Simulation summary

According to r2SCAN+SOC, a neutral vacancy on the Nb sublattice (next to 4 Nb and 4 W) in Nb<sub>3</sub>WMo<sub>2</sub> [Cmmm, orthorhombic] (24-atom cell) has an electronic density of states near the Fermi level (within about 0.4 eV) of 0.755 states/eV per atom. At the r2SCAN+D3(BJ)+SOC level, NbSnS2Se2 [P-3m1] shows an electronic density of states near the Fermi level (within about 0.4 eV) of 0.302 states/eV per atom. At the optB88-vdW level, Ti2TaNbRu2Al10 [I4/mmm] shows an electronic density of states near the Fermi level (within about 0.4 eV) of 0.660 states/eV per atom and a ΔH<sub>mix</sub> relative to TiTaRuAl<sub>5</sub> (P4/mmm) and TiNbRuAl<sub>5</sub> (P4/mmm) of -0.220 meV atom⁻¹. According to rVV10, Zr<sub>2</sub>TiVS<sub>8</sub> [P2/m, monoclinic] has an electronic density of states near the Fermi level (within about 0.4 eV) of 0.338 states/eV per atom, a spin polarization P close to the Fermi level of 67.10 % and a maximum local spin moment of 1.068 Bohr magnetons. At the r2SCAN meta-GGA level, Rh<sub>3</sub>Cu [I4/mmm, tetragonal] shows an electronic density of states near the Fermi level (within about 0.4 eV) of 1.404 states/eV per atom. At the r2SCAN+D3(BJ)-ATM level, a Mo-on-Cu substitution (site 1 of 2) in Cu<sub>3</sub>SbSe<sub>4</sub> [I-42m, tetragonal] (6.67% Mo) shows an electronic density of states near the Fermi level (within about 0.4 eV) of 0.367 states/eV per atom. At the r2SCAN meta-GGA level, a Sn-on-In substitution in Ni<sub>2</sub>Au<sub>2</sub>In [C2/c, monoclinic] (1 in 6) shows an electronic density of states near the Fermi level (within about 0.4 eV) of 0.614 states/eV per atom. At the r2SCAN meta-GGA level, a Pd-on-Co substitution (site 1 of 2) in NbWCo<sub>6</sub> [P-6m2, hexagonal] (1 in 18) shows an electronic density of states near the Fermi level (within about 0.4 eV) of 0.573 states/eV per atom, a spin polarization P close to the Fermi level of -17.15 % and a maximum local spin moment of 0.801 Bohr magnetons. At the TM level, Cd<sub>4</sub>SnS<sub>4</sub>Se [R3m, rhombohedral] shows an electronic density of states near the Fermi level (within about 0.4 eV) of 0.081 states/eV per atom. According to HSE06 hybrid DFT, Y substituting for Sr (site 1 of 2) in Sr3Zr2RuO9 [P4/mmm] (1 in 6) has an electronic density of states near the Fermi level (within about 0.4 eV) of 0.076 states/eV per atom, a spin polarization P close to the Fermi level of -99.11 % and a maximum local spin moment of 1.003 Bohr magnetons. At the r2SCAN-L level, a neutral Sn-on-Ti antisite defect in ZrTi<sub>2</sub>SnSe<sub>8</sub> [C2/m, monoclinic] (36-atom cell) shows an electronic density of states near the Fermi level (within about 0.4 eV) of 0.243 states/eV per atom. At the r2SCAN meta-GGA level, S substituting for Se in Zr2Se [P63/mmc] (1 in 8) shows an electronic density of states near the Fermi level (within about 0.4 eV) of 0.566 states/eV per atom. According to DFT-LDA, Pb substituting for Al in PtPd2Al [Fmmm] (1 in 8) has an electronic density of states near the Fermi level (within about 0.4 eV) of 0.583 states/eV per atom. According to mBEEF, CePtIn [P-62m] (remark: doubtful: the average over energy may be far from the value at the Fermi level itself, and can even change the other way) has an electronic density of states near the Fermi level (within about 0.4 eV) of 3.183 states/eV per atom. At the HSE06 hybrid DFT level, Lu substituting for La (next to 3 As, 2 Bi and 1 Sb) in La4As2SbBi [P2/m] (1 in 16) shows an electronic density of states near the Fermi level (within about 0.4 eV) of 0.097 states/eV per atom. According to DFT (PBEsol), Cu<sub>3</sub>GeTe<sub>4</sub> [I-42m, tetragonal] has an electronic density of states near the Fermi level (within about 0.4 eV) of 0.409 states/eV per atom. According to HSE06 hybrid DFT, CoAlO4 [Cmmm] has an electronic density of states near the Fermi level (within about 0.4 eV) of 0.173 states/eV per atom, a spin polarization P close to the Fermi level of -100 % and a maximum local spin moment of 0.843 Bohr magnetons. At the DFT-LDA level, a neutral Zr-on-Mg antisite defect in Mg<sub>2</sub>Zr<sub>3</sub>Pd<sub>3</sub> [P6<sub>3</sub>/mcm, hexagonal] (32-atom cell) shows an electronic density of states near the Fermi level (within about 0.4 eV) of 0.902 states/eV per atom. According to DFT (PBEsol), a Ta-on-Zr substitution (site 1 of 2) in HfZr<sub>6</sub>In [P-6m2, hexagonal] (16.7% Ta) has an electronic density of states near the Fermi level (within about 0.4 eV) of 1.035 states/eV per atom. According to r2SCAN meta-GGA, a Ti-on-Cr substitution (site 2 of 3) in Cr<sub>2</sub>Se<sub>3</sub> [P-31c, trigonal] (1 in 16) has an electronic density of states near the Fermi level (within about 0.4 eV) of 0.177 states/eV per atom, a spin polarization P close to the Fermi level of 95.20 %, a total spin magnetic moment of the cell of 46 Bohr magnetons and a maximum local spin moment of 3.181 Bohr magnetons. According to HSE06 hybrid DFT, an In-on-Zn substitution in Ni<sub>6</sub>Zn<sub>2</sub>N [P4/mmm, tetragonal] (1 in 8) has an electronic density of states near the Fermi level (within about 0.4 eV) of 0.410 states/eV per atom. According to optPBE-vdW, Y<sub>4</sub>CuZn<sub>2</sub>Ga [R-3m, rhombohedral] has an electronic density of states near the Fermi level (within about 0.4 eV) of 0.875 states/eV per atom. At the r2SCAN-L level, a neutral vacancy on the Sr sublattice (9-fold site) in Sr<sub>5</sub>Au<sub>2</sub>Ga [Fmmm, orthorhombic] (32-atom cell) shows an electronic density of states near the Fermi level (within about 0.4 eV) of 0.736 states/eV per atom. According to optB88-vdW, ScHf<sub>3</sub>Te<sub>8</sub> [C2/m, monoclinic] has an electronic density of states near the Fermi level (within about 0.4 eV) of 0.292 states/eV per atom.